Calculated properties

According to LAK on r2SCAN geometries, a Ga atom (bonded to 4 O; 2.84 Å from the defect) at interstitial H (charge -1; as H on metal; nearest metals Zn at 1.7 Å, Zn at 1.7 Å, Ga at 2.8 Å, Zn at 3.4 Å and Ga at 3.5 Å) in InGaZnO<sub>4</sub> (amorphous) (remark: such values missed their lab check; a learned potential made the glass; usually not the lowest form at this charge; includes a lasting rearrangement of the glass) has a ⁷¹Ga QCC (C_Q) of 23.7 MHz.